First-principles data

crystal & case & method & remark & ideal coercive field from the steepest point of the switching energy profile, forward [MV/cm] & intrinsic coercive field from the maximum slope of the switching path, backward [MV/cm] \\
\hline
erbium-doped ZrO2 in the polar Pca2_1 phase, Er on 6.25% of cation sites with compensating V_O on 1.56% of O sites & film orientation (001), biaxial strain -2%, one Zr30Er2O63 SQS, switching path: uniform, via tetragonal & DFT (PBEsol) & the same calculation in r2SCAN+rVV10 missed its lab check; real films switch at far lower fields & 7.6 & 6.9 \\
Zn,W-codoped polar orthorhombic Hf0.5Zr0.5O2 (Pca2₁) with 3.12% Zn and 3.12% W on the cation sites & zero stress, single Hf15Zr15ZnWO64 SQS, homogeneous polarization switching via the tetragonal phase & DFT (r2SCAN) & the same calculation in r2SCAN+rVV10 missed its lab check; the tetragonal structure is no minimum here, so the path may pass by others; real films switch at far lower fields & 11.1 & 10.6 \\
wurtzite GaN alloyed with Mg and Ge at 25% and 25% of the cation sites, respectively & stress-free, one Ga24Mg12Ge12N48 SQS, homogeneous ferroelectric reversal along the path through the layered-hexagonal nonpolar reference & r2SCAN+rVV10 & this method missed its lab check; real films switch at far lower fields & 39.1 & 37.4 \\
Ce-doped polar orthorhombic ZrO2 (Pca2₁) with Ce on 12.5% of cation sites & -2% biaxially strained (001) film, disorder represented by a single Zr28Ce4O64 SQS, concerted polarization flip via Pbcm as the oxygens pass between cations from one side of their plane to the other & r2SCAN+rVV10 & this method missed its lab check; real films switch at far lower fields & 13.9 & 12.9 \\